DFT results

| Crystal | Symmetry | Functional | Calculated band gap [eV] |
|---|---|---|---|
| C<sub>6</sub>H<sub>4</sub>F<sub>8</sub>N<sub>2</sub>O<sub>6</sub> | P-1 | vdW-DF | 4.30 |
| LiHg2InSe2S2 | P-4 | HSE06 | 1.53 |
| MnAl | P4/mmm | MS-PBEl | 0.00 |
| HgSnSeTe | Amm2 | r²SCAN+rVV10 | 0.00 |